DFT results

compound & symmetry & method & result & lab value \\
\hline
CaMgOsH6 & F-43m & r²SCAN & ρ 5.18 g/cm³; signed distance to the hull of all other phases (positive above) 21 meV per atom; E_coh per atom 3.41 eV/atom & - \\
Hg2MoO4 & P2/c & r²SCAN+U+rVV10 & ρ 7.15 g/cm³; signed distance to the hull of all other phases (positive above) 54 meV per atom & - \\
cubic perovskite lead metagermanate & - & r²SCAN & ρ 9.54 g/cm³ & PbGeO3 (phase not stated): density = 6.54 g/cm³ (single crystal) \\
Hg2Ta3S6 & P-6m2 & vdW-DF-cx & ρ 8.18 g/cm³; signed distance to the hull of all other phases (positive above) 23 meV per atom; density of states at the Fermi level 0.67 per eV per atom & - \\
yttrium disilicide & P6/mmm & r²SCAN & ρ 4.20 g/cm³; signed distance to the hull of all other phases (positive above) 96 meV per atom; E_coh per atom 5.03 eV/atom; density of states at the Fermi level 0.61 per eV per atom & density = 4.265 g/cm³ (hexagonal, X-ray) \\
MgAg2Sb & Cmcm & GGA-PBEsol & ρ 7.48 g/cm³; density of states at the Fermi level 0.29 per eV per atom & - \\
Mg2ScNbO6 & R3 & r²SCAN & ρ 4.29 g/cm³; signed distance to the hull of all other phases (positive above) 20 meV per atom; E_coh per atom 6.28 eV/atom & - \\
LiSrH2Br & P4/nmm & r²SCAN & ρ 3.08 g/cm³; E_coh per atom 2.93 eV/atom & - \\
NaLiTe & P63mc & r²SCAN & ρ 3.61 g/cm³; signed distance to the hull of all other phases (positive above) 38 meV per atom; E_coh per atom 2.78 eV/atom & - \\
2H-LiTaSe2 & - & r²SCAN & ρ 7.97 g/cm³; E_coh per atom 4.80 eV/atom & - \\
NiRhH2 & R-3m & r²SCAN & ρ 9.44 g/cm³; signed distance to the hull of all other phases (positive above) 60 meV per atom; E_coh per atom 3.65 eV/atom; density of states at the Fermi level 0.60 per eV per atom & - \\
Ta2ReS6 & Cm & rev-vdW-DF2 & ρ 7.39 g/cm³; signed distance to the hull of all other phases (positive above) -66 meV per atom; density of states at the Fermi level 0.38 per eV per atom & - \\
triclinic MoO3·H2O & - & r²SCAN+rVV10 & ρ 3.55 g/cm³; signed distance to the hull of all other phases (positive above) 23 meV per atom; E_coh per atom 4.79 eV/atom & density = 3.4 g/cm³ (triclinic) \\
BaBe4As3 & P4/mmm & r²SCAN & ρ 4.76 g/cm³; signed distance to the hull of all other phases (positive above) 147 meV per atom; E_coh per atom 3.62 eV/atom; density of states at the Fermi level 0.15 per eV per atom & - \\
full-Heusler Fe2TiGe & Fm-3m & r²SCAN & ρ 8.18 g/cm³; E_coh per atom 4.76 eV/atom & - \\
K2Pd5Se6 & P-3m1 & r²SCAN & ρ 6.17 g/cm³; signed distance to the hull of all other phases (positive above) 92 meV per atom; E_coh per atom 3.46 eV/atom; density of states at the Fermi level 0.22 per eV per atom & - \\
RhCuH3 & P3m1 & r²SCAN & ρ 7.94 g/cm³; signed distance to the hull of all other phases (positive above) 93 meV per atom; E_coh per atom 3.19 eV/atom; density of states at the Fermi level 0.18 per eV per atom & - \\
NaCa2IO6 & R-3 & r²SCAN & ρ 4.22 g/cm³; signed distance to the hull of all other phases (positive above) 33 meV per atom; E_coh per atom 4.30 eV/atom & - \\
KBi & Imma & vdW-DF-cx & ρ 6.05 g/cm³; signed distance to the hull of all other phases (positive above) 12 meV per atom; density of states at the Fermi level 0.27 per eV per atom & - \\
KAlTiO4 & Pnn2 & GGA-PBEsol & ρ 2.64 g/cm³ & - \\
K2AgSb & R3m & r²SCAN+rVV10 & ρ 4.18 g/cm³; signed distance to the hull of all other phases (positive above) 95 meV per atom; E_coh per atom 2.34 eV/atom & - \\
Cs4Te & Pm-3m & r²SCAN+rVV10 & ρ 2.55 g/cm³; signed distance to the hull of all other phases (positive above) 134 meV per atom; E_coh per atom 1.74 eV/atom; density of states at the Fermi level 0.37 per eV per atom & - \\
NO2ClF2 & P1 & r²SCAN+D4 & ρ 2.02 g/cm³; signed distance to the hull of all other phases (positive above) 31 meV per atom & - \\
Zr2SiN & P63/mmc & GGA-PBEsol & ρ 6.17 g/cm³; density of states at the Fermi level 0.39 per eV per atom & - \\